Simulation summary

Crystal; Symmetry; Theory; Result
Ca3Ni3Si2; Pnma; DFT (r2SCAN); resistivity times mean free path along worst axis 89.8 ×10⁻¹⁶ Ω m²
Ca2MgIn9; P4/mmm; DFT (r2SCAN); resistivity times mean free path along worst axis 13.3 ×10⁻¹⁶ Ω m²
CeNi9Si4; I4/mcm; DFT (r2SCAN); resistivity times mean free path along worst axis 23.5 ×10⁻¹⁶ Ω m²
Ta3Nb3Rh2; Pmm2; DFT (r2SCAN); resistivity times mean free path along worst axis 17.7 ×10⁻¹⁶ Ω m²
La8RuAg2C; P-1; DFT (r2SCAN); "resistivity times mean free path along worst axis 40.2 ×10⁻¹⁶ Ω m²; spin polarisation of current 6 %"
V2Fe3Al3; Immm; DFT (r2SCAN); resistivity times mean free path along worst axis 124 ×10⁻¹⁶ Ω m²
Ni2IrSn4; R-3m; DFT (r2SCAN); resistivity times mean free path along worst axis 23.0 ×10⁻¹⁶ Ω m²
Sc2Ag3In3; Pmmm; DFT (r2SCAN); resistivity times mean free path along worst axis 14.1 ×10⁻¹⁶ Ω m²
YFe2AsN; Cmcm; DFT (r2SCAN); resistivity times mean free path along worst axis 74.1 ×10⁻¹⁶ Ω m²
LaTcNiSi2; I-4m2; DFT (r2SCAN); resistivity times mean free path along worst axis 18.9 ×10⁻¹⁶ Ω m²
AgGa4Al7; P-3m1; DFT (r2SCAN); resistivity times mean free path along worst axis 8.74 ×10⁻¹⁶ Ω m²
La2NiAg2; C2/m; DFT (r2SCAN); resistivity times mean free path along worst axis 32.5 ×10⁻¹⁶ Ω m²
Nb2RuB2; P4/mnc; DFT (r2SCAN); resistivity times mean free path along worst axis 16.7 ×10⁻¹⁶ Ω m²
InSnSe2; R-3m; r2SCAN+rVV10; resistivity times mean free path along worst axis 15.5 ×10⁻¹⁶ Ω m²
Ta2MnPd8; C2/m; DFT (r2SCAN); resistivity times mean free path along worst axis 26.5 ×10⁻¹⁶ Ω m²
Sc6P3TeS2; C2/m; DFT (r2SCAN); resistivity times mean free path along worst axis 29.1 ×10⁻¹⁶ Ω m²
Pt5Cu2In; Pbam; DFT (r2SCAN); resistivity times mean free path along worst axis 16.4 ×10⁻¹⁶ Ω m²
La2Mg16Ru; R3m; DFT (r2SCAN); resistivity times mean free path along worst axis 33.0 ×10⁻¹⁶ Ω m²
CaLaSn4; Cmcm; DFT (r2SCAN); resistivity times mean free path along worst axis 36.9 ×10⁻¹⁶ Ω m²
Na2UHf2Te6; C2/m; r2SCAN+rVV10; "resistivity times mean free path along worst axis 189 ×10⁻¹⁶ Ω m²; spin polarisation of current 47 %"
HfCo; Immm; DFT (r2SCAN); resistivity times mean free path along worst axis 47.8 ×10⁻¹⁶ Ω m²
Ni6SnSb; Pmm2; DFT (r2SCAN); resistivity times mean free path along worst axis 14.9 ×10⁻¹⁶ Ω m²
Sc5TiC4; C2/m; DFT (r2SCAN); "resistivity times mean free path along worst axis 101 ×10⁻¹⁶ Ω m²; spin polarisation of current 13 %"
Y2Rh3CuGa4; P-4m2; DFT (r2SCAN); resistivity times mean free path along worst axis 25.3 ×10⁻¹⁶ Ω m²